Formula, Symmetry, Case, Theory, Result
ZrTa6B14, "P6/m, #175", compare: mixture, RPBE against the same mixture, E_RPBE(compound) − E_RPBE(competing-phase mixture) 45 meV per atom
CaLa2Pt2, "Cmmm, #65", (010) surface plane, r²SCAN+rVV10, surface formation energy 0.73 J/m²